Calculated properties

Formula	Symmetry	Case	Method	Remark	Result
Al$_3$Ir	No. 194	N in an interstitial position (N$_{i}$)	PBEsol + defect scattering theory	not checked against measurements; the lattice has imaginary phonons in one or more functionals; may not be converged with the cell's size	isotropic average of the dilute-limit defect resistivity per at.% 34.0 μΩ cm per at.%
tantalum	No. 229	substitutional Ga (Ga$_{Ta}$)	PBEsol + defect scattering theory	-	residual resistivity per atomic percent in the dilute limit 5.28 μΩ cm per at.%
copper	No. 225	substitutional La (La$_{Cu}$)	PBEsol + defect scattering theory	-	residual resistivity per atomic percent in the dilute limit 12.3 μΩ cm per at.%
Ni2Al3	P-3m1	Cl on Al's site, the 2d Al site	r²SCAN + defect scattering theory	not checked against measurements	isotropic average of the dilute-limit defect resistivity per at.% 27.8 μΩ cm per at.%; Δρ$_0$,a/c in the dilute limit 22.7 μΩ cm per at.%; out-of-plane (c-axis) residual resistivity per at.%, dilute limit 37.8 μΩ cm per at.%
Ni5Al3	Cmmm	off-center N on Al's site, the 2b Al site, with the a axis shorter than b	RPBE + defect scattering theory	not checked against measurements	isotropic average of the dilute-limit defect resistivity per at.% 35.2 μΩ cm per at.%
copper dialuminide	No. 140	Sb substitutional on Al (Sb$_{Al}$)	r²SCAN + defect scattering theory	not checked against measurements	isotropic average of the dilute-limit defect resistivity per at.% 2.72 μΩ cm per at.%; Δρ$_0$,a/c in the dilute limit 2.80 μΩ cm per at.%; out-of-plane (c-axis) residual resistivity per at.%, dilute limit 2.55 μΩ cm per at.%
RhSi	P213	off-center N on Rh's site	PBEsol + defect scattering theory	not checked against measurements; only the initial slope, as a whole at.% may add far less; a host atom left its site as it relaxed	residual resistivity per atomic percent in the dilute limit 488 μΩ cm per at.%
CuAl	C2/m	Al vacancy, the 4i Al site whose nearest neighbor is Cu at 2.43 Å, cell with β = 125°	PBEsol + defect scattering theory	not checked against measurements	isotropic average of the dilute-limit defect resistivity per at.% 8.82 μΩ cm per at.%